With DFT (PBEsol), we obtain for Ge2ZrSiN4 (space group No. 82) a density of states within about 0.2 eV of the Fermi level of 0.244 states/eV per atom. Calculations on WMo2S4Se2 (space group No. 8) (uniaxial [010] strain of -1.5%) with PET-OMat-S+D3(BJ) (machine-learned potential) yield an energy relative to the unstrained cell of 2.490 meV/atom and a uniaxial stress, positive in tension of -2.984 GPa.